Computed values

thermal ALD of ruthenium films on Ru(10-15) from the amidinate precursor Ru(Me-amd)2(CO)<sub>2</sub> with B<sub>2</sub>H<sub>6</sub> as the second reactant, doses: 10 Pa for 2 s then 100 Pa for 10 s, with 5 s purges, Me-amd: N,N'-dimethylacetamidinate; a mean-field microkinetic model on rev-vdW-DF2 (worse than guessing on published processes) (remark: this model missed its lab check; every site acts as a step edge in the model; the precursor already loosens a ligand as it lands; the model has no sink for the precursor's carbon, so any that stays limits growth; saturation is unsure, as dense layers rebuild the surface; no growth of Ru, with solid B favoured; that may be false, as this functional puts deposition too far uphill); net Ru growth per cycle (200 °C) 0.013 atoms/nm²; net Ru growth per cycle (300 °C) 0.035 atoms/nm²; net Ru growth per cycle (400 °C) 0.075 atoms/nm²